Simulation summary

crystal	symmetry	case	method	remark	result
Sc4RuIr3	I4/mmm	-	PET-OMat-S (machine-learned potential)	-	C44 70.22 GPa; VRH Poisson's ratio 0.295; vL (polycrystal) 4.973 km/s; aggregate shear-wave velocity VS 2.680 km/s; Debye temperature (elastic) 348.3 K
ordered In0.875Al0.125	Fm-3m	-	PBEsol	-	ΔHf 0.06 eV per atom
HfNbNiSi3	Amm2	-	MACE-MPA-0 (machine-learned potential)	without LO-TO splitting	maximum zone-center phonon frequency (no LO-TO splitting) 333 1/cm
Sc4HfZrCo6	I4/mmm	-	PBEsol	-	magnetization M 0.19 Bohr magnetons per atom
KTlI2	R3m	+3% uniaxial deformation along [11-20]	PET-OMat-S (machine-learned potential)	-	mean atomic volume 46.7 Å³ per atom
ordered Cd0.2Hg0.8Te	R3m	-	Stillinger-Weber (force field)	-	mean atomic volume 33.8 Å³ per atom
ordered Hf0.75Ti0.25S2	C2/m	-	HSE06	-	computed bandgap 0.94 eV
AgGa2PSe2	I-4m2	-	evGW@r2SCAN	-	computed direct band gap 1.496 eV